CoPdAg2In [P3m1, No. 156], biaxially strained by +2.4% in the (0001) plane, cell otherwise fixed / PBEsol+SOC / density of states within about 0.2 eV of the Fermi level 1.031 states/eV per atom / largest spin moment on one atom 1.915 μB / largest orbital moment on one atom, in size 0.185 μB
YRh2PtB [P4/mmm, No. 123], keeping the LaRh2PtB lattice / rev-vdW-DF2 / density of states within about 0.2 eV of the Fermi level 0.075 states/eV per atom
La2MnO4 [I4/mmm, No. 139] / r2SCAN+rVV10 (remark: not the ground state) / density of states within about 0.2 eV of the Fermi level 0.335 states/eV per atom / spin polarisation near the Fermi level -81.20 % / largest spin moment on one atom 3.873 μB
BaLaZn2Ge2 [P-3m1, No. 164] / HSE03 / density of states within about 0.2 eV of the Fermi level 0.488 states/eV per atom
TaTiWMo [F-43m, No. 216] / MS2 / density of states within about 0.2 eV of the Fermi level 1.167 states/eV per atom / mean Fermi velocity 5.216 10⁵ m/s
CrSe2 [R-3m, No. 166] / DFT-r2SCAN / density of states within about 0.2 eV of the Fermi level 0.539 states/eV per atom / mean Fermi velocity 3.933 10⁵ m/s / spin polarisation near the Fermi level 55.97 % / largest spin moment on one atom 2.756 μB
Ta2NiIrPt2Zn2 [C222, No. 21] / DFT (LDA) / density of states within about 0.2 eV of the Fermi level 0.596 states/eV per atom
ThSi2-type YSi2 [I41/amd, No. 141], under biaxial strain of +1.5% in the (001) plane / rev-vdW-DF2 / density of states within about 0.2 eV of the Fermi level 0.433 states/eV per atom / energy relative to the unstrained cell 1.814 meV/atom / mean in-plane stress, positive in tension 1.050 GPa
Ge4C [R3m, No. 160], biaxially strained by +3% in the (0001) plane, cell otherwise fixed / DFT-HSE06 / density of states within about 0.2 eV of the Fermi level 0.070 states/eV per atom / energy relative to the unstrained cell 21.02 meV/atom / mean in-plane stress, positive in tension 5.697 GPa
ScIr2Ga2 [I4/mmm] / DFT-PBEsol / density of states within about 0.2 eV of the Fermi level 0.532 states/eV per atom / shear modulus (Hill average) 31.34 GPa / Young's modulus (Hill average) 88.22 GPa / elastic constant C11 185.2 GPa / elastic constant C12 145.9 GPa / elastic constant C13 134.3 GPa
ZrAu2Al [P63/mmc, No. 194] / r2SCAN+SOC / density of states within about 0.2 eV of the Fermi level 0.508 states/eV per atom
η-AuSn4 [Ccce, No. 68], under biaxial strain of -0.8% in the (010) plane / r2SCAN-L / density of states within about 0.2 eV of the Fermi level 0.432 states/eV per atom
L12 MnNi3 [Pm-3m, No. 221], ε = +2% along [110], all other strain components zero / TPSS / density of states within about 0.2 eV of the Fermi level 0.821 states/eV per atom / mean Fermi velocity 3.065 10⁵ m/s / spin polarisation near the Fermi level 0.09 % / largest spin moment on one atom 3.379 μB; vs expt.: unstrained MnNi3 (Cu3Au type, ordered, Pm-3m): ordered moment = 3.18 μB (for Mn, 298 K, neutron diffraction)
ScRhPt2 [P4/mmm, No. 123] / HISS / density of states within about 0.2 eV of the Fermi level 0.533 states/eV per atom / mean Fermi velocity 6.140 10⁵ m/s / shear modulus (Hill average) 121.3 GPa / Young's modulus (Hill average) 309.1 GPa / elastic constant C11 347.1 GPa / elastic constant C12 172.4 GPa
V4W [I4/m, No. 87] / DFT-PBEsol / density of states within about 0.2 eV of the Fermi level 1.360 states/eV per atom / shear modulus (Hill average) 55.33 GPa / Young's modulus (Hill average) 153.1 GPa / elastic constant C11 306.8 GPa / elastic constant C12 192.5 GPa / elastic constant C13 157.0 GPa
Ti2NbGe2Si4 [C222, No. 21] / DFT (LDA) / density of states within about 0.2 eV of the Fermi level 0.321 states/eV per atom
La2IrGaSb [P4/mmm, No. 123] / vdW-DF-cx / density of states within about 0.2 eV of the Fermi level 0.511 states/eV per atom
W4Ru [I4/mmm, No. 139], keeping the W4Ag lattice / LDA (VWN) / density of states within about 0.2 eV of the Fermi level 1.165 states/eV per atom
BaMg [Cmcm, No. 63] / optB88-vdW / density of states within about 0.2 eV of the Fermi level 1.106 states/eV per atom / mean Fermi velocity 2.847 10⁵ m/s
ZrMo2SiC4 [P3m1, No. 156] / TPSS / density of states within about 0.2 eV of the Fermi level 0.337 states/eV per atom
LaOsGe3 [I4mm, No. 107] / vdW-DF3-opt1 / density of states within about 0.2 eV of the Fermi level 0.382 states/eV per atom
TaWAu8 [Cmmm, No. 65] / OFR2 / density of states within about 0.2 eV of the Fermi level 0.428 states/eV per atom
TiNb5 [Cmmm, No. 65], at a pressure of 7.5 GPa / DFT-PBEsol / density of states within about 0.2 eV of the Fermi level 1.488 states/eV per atom
CaInN [P4/nmm, No. 129], keeping the SrInN lattice / r2SCAN+rVV10 / density of states within about 0.2 eV of the Fermi level 0.136 states/eV per atom